Computed values

Task: estimate the DFT-PBEsol result for a (001) slab of CeRuSn (space group No. 12) (film 9.6 angstroms in thickness).
Answer: E_vac − EF 4.16 eV

Q: What does SOGGA give for La₂Y₆AgAu₃ (space group No. 107)?
A: The volume is 25.7 Å^3/atom.

Task: estimate the DFT-HSE06 result for a (001) slab of Zr₆NO₂ (space group No. 58) (film 19.4 angstroms in thickness) (remark: doubtful: it includes the strain energy of another functional's geometry).
Answer: surface energy per unit area 1.82 J/m^2

Q: What does HSE12s give for a (112̄0) slab of NiB₄ (space group No. 166) (film 7.2 angstroms in thickness)?
A: The E_vac − EF is 5.20 eV.

Q: What does MACE-MPA-0 (machine-learned potential) give for inverse Heusler Mn2FeAl (space group F-43m) (remark: without LO-TO splitting)?
A: The highest Γ-point phonon frequency is 304 cm-1.

Task: estimate the DFT-r2SCAN result for a substitutional copper impurity at the tin site in calcium stannate (space group No. 148) (sublattice concentration 1/6).
Answer: net spin magnetic moment per cell 1 μB and largest on-site spin moment 0.491 μB

Task: estimate the DFT-PBEsol result for a substitutional bromine impurity at the selenium site (next to 3 Bi) in a sheet of Ge₂Bi₂Se₅ (doped with 20% bromine) (remark: doubtful).
Answer: E_vac − EF 4.45 eV

Task: estimate the DFT-r2SCAN result for a substitutional chlorine impurity at the sulfur site (site 3 of 3) in Y₃NiAlS₇ (space group No. 173) (sublattice concentration 1/14).
Answer: unit-cell parameter a 9.568 angstrom, c-axis length 6.169 angstrom, avg. dopant–NN distance (5 neighbors) 2.896 angstrom and volume change per atom 0.359 %

Task: estimate the MACE-MPA-0 (machine-learned potential) result for a (110) slab of Ag₂Cr₂SnS₆ (space group No. 12) (film 10.3 angstroms in thickness).
Answer: surface energy per unit area 0.53 J/m^2

Q: What does DFT-r2SCAN give for a neutral hafnium antisite on the titanium site in Hf₃Ti₂In₃ (space group No. 193) (32-atom supercell, elemental reference states)?
A: The energy of formation is 0.14 eV.

Task: estimate the HSE12 result for a neutral copper antisite on the aluminum site (next to 6 Al, 3 Co and 3 Cu) in CoCuAl₄ (space group No. 156) (supercell size: 24 atoms).
Answer: DOS near EF (about ±0.4 eV) 0.257 states/eV per atom, spin polarization around the Fermi energy -2.02 % and largest on-site spin moment 1.851 μB

Q: What does DFT-PBEsol give for a neutral gallium antisite on the aluminum site (8-fold site) in Au₃GaAl₂ (space group No. 11) (24-atom supercell, elemental reference states)?
A: The energy of formation is 0.38 eV.

Task: estimate the DFT-HSE06 result for a neutral indium vacancy (site 3 of 6) in a sheet of In₆Ga₂TeSe₇ (supercell size: 32 atoms) (remark: doubtful: the k-mesh, or the interpolation on it, may be too coarse).
Answer: net spin magnetic moment per cell 0.000 μB and largest on-site spin moment 0.000 μB

Q: What does DFT-PBEsol give for a (100) slab of LaAg₃Al (space group No. 107) (film 4.3 angstroms in thickness) (remark: doubtful)?
A: The DOS near EF (about ±0.2 eV) is 0.902 states/eV per atom.

Q: What does DFT-r2SCAN give for ordered Sn₂.₅Si₀.₅N₄ (space group No. 6)?
A: The ΔH_mix relative to Si₃N₄ (P63/m) and Sn₃N₄ (P63/m) is 79.42 meV atom⁻¹.

Q: What does DFT-PBEsol give for a (101) slab of La₅In₃ (space group No. 140) (film 13.8 angstroms in thickness)?
A: The surface energy per unit area is 0.88 J/m^2.